DFT results

With LAK on r2SCAN geometries, we obtain for an O atom (bonded to 1 In, 1 Ga and 1 Zn; 3.69 Å from the defect) at an O vacancy (charge +2; the missing O was bonded to 1 In, 1 Ga and 1 Zn; nearest metals In at 2.5 Å, Zn at 2.7 Å, Ga at 2.8 Å, Zn at 3.0 Å and In at 3.1 Å) in reduced-density amorphous InGaZnO$_{4}$ (ρ = 5.24 g cm⁻³) (remark: such values missed their lab check; a learned potential made the glass) a ¹⁷O NMR quadrupolar coupling parameter C_Q of 4.09 MHz.